Task: estimate the DFT-r2SCAN result for SrCaO2 (I41/amd).
Answer: c_v at 298 K 0.545 J/g·K

Task: estimate the r2SCAN+rVV10 result for spinel Y2CdSe4 (Fd-3m, No. 227).
Answer: c_v at 298 K 0.277 J/g·K

Task: estimate the r2SCAN+rVV10 result for Mg4MnTe4Se (I-4).
Answer: c_v at 298 K 0.316 J/g·K

Task: estimate the DFT-r2SCAN result for CaGe4O9 (C2, No. 5).
Answer: c_v at 298 K 0.524 J/g·K

Task: estimate the r2SCAN+rVV10 result for Sr2AlSbTe5 (Cmc21, No. 36).
Answer: c_v at 298 K 0.226 J/g·K

Q: What does DFT-r2SCAN give for SrGa2P2 (R-3m, No. 166)?
A: The c_v at 298 K is 0.396 J/g·K.

Task: estimate the DFT-r2SCAN result for half-Heusler ZrRhSb.
Answer: c_v at 298 K 0.224 J/g·K

Q: What does r2SCAN+rVV10 give for Cs2Mn3Se4 (Ibam, No. 72)?
A: The c_v at 298 K is 0.289 J/g·K.

Q: What does r2SCAN+U give for Ba2CrO4 (P21/c, No. 14)?
A: The c_v at 298 K is 0.371 J/g·K.

Task: estimate the r2SCAN+rVV10 result for Sr2GeSe2S2 (P21/m).
Answer: c_v at 298 K 0.347 J/g·K

Task: estimate the r2SCAN+rVV10 result for NiP2S6 (C2, No. 5).
Answer: c_v at 298 K 0.602 J/g·K

Q: What does DFT-r2SCAN give for BaSrCu2O4 (Amm2, No. 38)?
A: The c_v at 298 K is 0.409 J/g·K.

Q: What does r2SCAN+rVV10 give for MnC10O2N8H8 (P-1, No. 2)?
A: The c_v at 298 K is 1.04 J/g·K.

Task: estimate the r2SCAN+U result for CaMo2O4 (Pmmn, No. 59).
Answer: c_v at 298 K 0.462 J/g·K

Q: What does DFT-r2SCAN give for Rb2Li2GeO4 (P-1, No. 2)?
A: The c_v at 298 K is 0.547 J/g·K.

Q: What does r2SCAN+rVV10 give for Rb4La3CeSe8 (R-3m, No. 166)?
A: The c_v at 298 K is 0.254 J/g·K.

Q: What does DFT-r2SCAN give for AlCr3VS8 (R3m, No. 160)?
A: The c_v at 298 K is 0.573 J/g·K.

Task: estimate the r2SCAN+U result for Ca5VO6 (C2/m, No. 12).
Answer: c_v at 298 K 0.714 J/g·K

Q: What does r2SCAN+rVV10 give for AgMgGaTe3 (Cm, No. 8)?
A: The c_v at 298 K is 0.245 J/g·K.

Q: What does DFT-r2SCAN give for Ru2SbAs3 (Pm, No. 6)?
A: The c_v at 298 K is 0.252 J/g·K.

Task: estimate the r2SCAN+U result for Cu2NiO3 (Pmmn, No. 59).
Answer: c_v at 298 K 0.519 J/g·K

Task: estimate the r2SCAN+U result for MgCr2O4 (Fd-3m).
Answer: c_v at 298 K 0.641 J/g·K

Task: estimate the r2SCAN+U result for Na3NiF6 (sodium hexafluoronickelate(III)) (P21/c, No. 14).
Answer: c_v at 298 K 0.894 J/g·K

Q: What does r2SCAN+U+rVV10 give for Mg3CoCl8 (R-3m, No. 166)?
A: The c_v at 298 K is 0.661 J/g·K.